r2SCAN meta-GGA predicts that a germanium substitutional on aluminum (next to 8 Ni) in Ni$_{3}$CuAl$_{4}$ intermetallic [Pmmm] (1 in every 16 substituted) has an a of 2.890 Å, a unit-cell edge length b of 4.077 Å, a c-axis lattice parameter of 8.157 Å, an average distance from the impurity site to the 8 nearest atoms of 2.470 Å and a volume change per atom of 0.134 %.